First-principles data

InCrS3, Sb dopant on a S site (next to 1 Cr and 2 In) in a sheet, 1 in 12; r2SCAN meta-GGA (remark: doubtful: the moment doesn't fit the electron count, so bands are partly filled on this k-mesh); total magnetization of the cell: 12.33 μB; highest spin moment of any atom: 3.079 μB
monoclinic FeC6N6H8O2 (space group C2/m, monoclinic), S dopant on a N site (next to 2 C), 1 in 12; MGGAC; total magnetization of the cell: 9.004 μB; highest spin moment of any atom: 3.894 μB
serrabrancaite (H2MnPO5), N dopant on an O site (next to 1 P), 1 in 20; DFT (PBEsol) (remark: not the ground state); total magnetization of the cell: 15 μB; highest spin moment of any atom: 3.321 μB
tetragonal Mg5Zn3O8 (space group I4/mmm, tetragonal), Al dopant on a Mg site (site 2 of 2), 1 in 10; HSE06 hybrid DFT (remark: doubtful); total magnetization of the cell: 0.250 μB; highest spin moment of any atom: 0.042 μB
BaCu2O2 (space group I41/amd), Zr substituting for Cu, 1 in 12; r2SCAN meta-GGA; total magnetization of the cell: 1 μB; highest spin moment of any atom: 0.189 μB
monoclinic Sn2ZrF8 (space group C2/m, monoclinic), Au dopant on a Sn site, 1 in 6; BEEF-vdW; total magnetization of the cell: 1 μB; highest spin moment of any atom: 0.406 μB
CsHSe (space group R3m), neutral H interstitial, 36-atom cell; DFT-LDA; total magnetization of the cell: 1 μB; highest spin moment of any atom: 0.436 μB
rhombohedral HfSeH2 (space group R3m, rhombohedral), neutral H-site vacancy (site 2 of 2), 32-atom cell; r2SCAN+D3(BJ) (remark: doubtful: the moment doesn't fit the electron count, so bands are partly filled on this k-mesh); total magnetization of the cell: 0.778 μB; highest spin moment of any atom: 0.055 μB
CrSbSe (space group P213), neutral Se-on-Cr antisite, 24-atom cell; r2SCAN meta-GGA; total magnetization of the cell: 22 μB; highest spin moment of any atom: 3.311 μB
rhombohedral Sc7CoCl12 (space group R-3, rhombohedral), Ti dopant on a Sc site (next to 5 Cl and 1 Co), 1 in 14; r2SCAN+rVV10; total magnetization of the cell: 1 μB; highest spin moment of any atom: 0.861 μB
cubic potassium hexachloromanganate(II) (space group Im-3m, cubic), neutral Mn-site vacancy, 44-atom cell; r2SCAN meta-GGA; total magnetization of the cell: 13 μB; highest spin moment of any atom: 4.366 μB
Mn2NiO8, Ru substituting for Mn in a sheet, 1 in 6; r2SCAN+rVV10; total magnetization of the cell: 7 μB; highest spin moment of any atom: 1.475 μB
tetragonal Ba3InS4Cl (space group I4/mcm, tetragonal), neutral Ba-site vacancy (10-fold site), 36-atom cell; RS-DDH; total magnetization of the cell: 2 μB; highest spin moment of any atom: 0.212 μB
cubic VCoGe (space group F-43m, cubic), As dopant on a Ge site, 1 in 8; r2SCAN meta-GGA (remark: doubtful: the moment doesn't fit the electron count, so bands are partly filled on this k-mesh); total magnetization of the cell: 0.689 μB; highest spin moment of any atom: 0.330 μB
triclinic Ba2Pd4SbS7 (space group P1, triclinic), far pair; r2SCAN meta-GGA (remark: doubtful); total magnetization of the cell: 0.333 μB; highest spin moment of any atom: 0.088 μB
hexagonal CeNiAs (space group P-6m2, hexagonal), Si dopant on an As site, 1 in 8; DFT (PBEsol); total magnetization of the cell: 4.631 μB; highest spin moment of any atom: 0.503 μB; DOS within ~0.4 eV of E_F: 2.526 states/eV per atom; spin polarization near the Fermi level: 40.46 %
MgCd3S3Te (space group Cm), Bi substituting for Te (next to 3 Cd and 1 Mg), 1 in 4; r2SCAN+D4 (remark: doubtful); total magnetization of the cell: 0.333 μB; highest spin moment of any atom: 0.103 μB
hexagonal perovskite Ba5Nb4O15, Pd dopant on a Nb site (3-fold site), 1 in 4; r2SCAN meta-GGA; total magnetization of the cell: 1 μB; highest spin moment of any atom: 0.253 μB
monoclinic Rb3KZn2Ge2 (space group Pm, monoclinic), neutral interstitial H, 32-atom cell; AM05 (remark: doubtful); total magnetization of the cell: 0.248 μB; highest spin moment of any atom: 0.010 μB
monoclinic AlB2P2As (space group C2, monoclinic), Se dopant on a P site (next to 2 Al and 2 B), 1 in 12; DFT (PBEsol) (remark: doubtful); total magnetization of the cell: 0.106 μB; highest spin moment of any atom: 0.020 μB
K2NaInBr4 (space group P2/m), Mg substituting for Na, 1 in 4; mBEEF; total magnetization of the cell: 0.997 μB; highest spin moment of any atom: 0.056 μB
MgCr3VS8 (space group R3m), Sn substituting for Cr, 1 in 6; TM; total magnetization of the cell: 16 μB; highest spin moment of any atom: 2.845 μB
n = 2 Ruddlesden–Popper Sr3Ti2O7, Re dopant on a Sr site (9-fold site), 1 in 12; BLYP; total magnetization of the cell: 1.009 μB; highest spin moment of any atom: 0.847 μB
Sc2InAl5N8 (space group Pm), neutral Al vacancy (site 2 of 5), 32-atom cell; r2SCAN meta-GGA; total magnetization of the cell: 3 μB; highest spin moment of any atom: 0.632 μB
B-Nb2O5 (space group C2/c), H substituting for O (next to 3 Nb), 1 in 20; vdW-DF; total magnetization of the cell: 1 μB; highest spin moment of any atom: 0.533 μB
HgZn5S3Te3 (space group P3m1), neutral Zn-on-Te antisite (site 2 of 3), 36-atom cell; r2SCAN meta-GGA (remark: doubtful: the moment doesn't fit the electron count, so bands are partly filled on this k-mesh); total magnetization of the cell: 1.336 μB; highest spin moment of any atom: 0.138 μB
rhombohedral RaSrS2 (space group R-3m, rhombohedral), As dopant on a S site, 1 in 14; MVS; total magnetization of the cell: 0.990 μB; highest spin moment of any atom: 0.354 μB
orthorhombic Sr3SSe2 (space group Immm, orthorhombic), neutral Se-site vacancy, 30-atom cell; PBEsol+D3; total magnetization of the cell: 0.000 μB; highest spin moment of any atom: 0.000 μB
rhombohedral Ca4IrO6 (space group R-3c, rhombohedral), In dopant on a Ca site (8-fold site), 1 in 16; r2SCAN meta-GGA; total magnetization of the cell: 3 μB; highest spin moment of any atom: 0.445 μB
AcPtI, neutral Ac-site vacancy in a sheet, 24-atom cell; HSE06 hybrid DFT (remark: doubtful); total magnetization of the cell: 0.000 μB; highest spin moment of any atom: 0.000 μB
trigonal Al3PAsSb (space group P3m1, trigonal), Ge dopant on a Sb site, under +2.4% of biaxial strain in the (0001) plane (on the ordered crystal's own axes), 1 in 4; PBEsol+D3(BJ) (remark: doubtful); total magnetization of the cell: 0.000 μB; highest spin moment of any atom: 0.000 μB
Rb2Li2ThO4 (space group C2/m), N substituting for O (4-fold site), 1 in 16; DFT (PBEsol); total magnetization of the cell: 1 μB; highest spin moment of any atom: 0.614 μB